DFT results

DFT-r2SCAN gives the rubidium gold oxide Rb4Au2O (#139) an effective mass of electrons of 0.55 mₑ.
DFT-r2SCAN gives the calcium lanthanum vanadium nitride Ca2LaVN4 (#31) an effective mass of electrons of 1.30 mₑ.
r2SCAN+rVV10 gives the calcium palladium antimonide Ca3PdSb2 (#62) an effective mass of electrons of 0.61 mₑ.
r2SCAN+rVV10 predicts that Br3 Cd1 P1 Zn2 (#6) has an effective mass of electrons of 0.26 mₑ.